DFT results

When Ag (Fm-3m) is measured, the mean surface energy is 1.12 J/m² (at the melting point). Calculations on the (100) surface of Ag (Im-3m) with r2SCAN yield an E_surf of 1.1 J/m^2. Calculations on the (111) Ag3InO8P2 surface (C2/m, monoclinic) with r2SCAN (remark: may be polar) yield an E_surf of 0.6 J/m^2. Calculations on the (20-21) surface of HfNiGa (P-62m) (no spin) with r2SCAN yield an E_surf of 2.1 J/m^2. With r2SCAN, we obtain for the (100) NPd2Zr4 surface (Fd-3m, cubic) an E_surf of 2.0 J/m^2. Calculations on the (111) Br48InSb15 surface (Cm, monoclinic) with r2SCAN+rVV10 yield an E_surf of 0.1 J/m^2. Calculations on the (10-11) surface of Mn3SiC (R-3m) with r2SCAN yield an E_surf of 1.4 J/m^2. With rev-vdW-DF2, we obtain for the (10-11) 1T-MoS2 surface (P-3m1, trigonal) (remark: perhaps lowered by a distortion) an E_surf of 0.4 J/m^2. Calculations on the (01-1) SiTe3Tl3 surface (P-1, triclinic) with r2SCAN+rVV10 yield an E_surf of 0.2 J/m^2. Calculations on the (301) Ni5V4 surface (I4/mmm, tetragonal) (spin-unpolarized) with r2SCAN yield an E_surf of 2.5 J/m^2. With PBEsol, we obtain for the (110) surface of Heusler Ni2TiGa (Fm-3m) (no spin) an E_surf of 1.9 J/m^2. With RPBE, we obtain for the (11-1) surface of In3Sn (C2/m) an E_surf of 0.2 J/m^2. With r2SCAN, we obtain for the (10-10) CdNZr2 surface (P63/mmc, hexagonal) an E_surf of 1.6 J/m^2.